Calculated properties

Crystal & System & Theory & Result \\
\hline
O-deficient, Gd-doped monoclinic Hf$_{0.75}$Zr$_{0.25}$O$_2$ (P21/c), 12.5% of cation sites holding Gd and 3.12% of O sites empty for charge neutrality & zero pressure, one Hf$_{21}$Zr$_7$Gd$_4$O$_{62}$ SQS & r²SCAN+rVV10 & average Z*$_{Born}$(Gd) 3.97 e; average Z*$_{Born}$(Hf) 5.11 e; average Z*$_{Born}$(Zr) 5.14 e; average Z*$_{Born}$(O) -2.57 e \\
P42/nmc Hf$_{0.5}$Zr$_{0.5}$O$_2$ containing 6.25 cation% Gd, 3.12 cation% Ti and compensating vacancies on 1.56% of O sites & zero pressure, one Zr$_{15}$Hf$_{14}$Gd$_2$TiO$_{63}$ SQS & r²SCAN+rVV10 & average Z*$_{Born}$(Gd) 4.07 e; average Z*$_{Born}$(Hf) 5.32 e; average Z*$_{Born}$(Zr) 5.37 e; average Z*$_{Born}$(Ti) 4.93 e; average Z*$_{Born}$(O) -2.67 e \\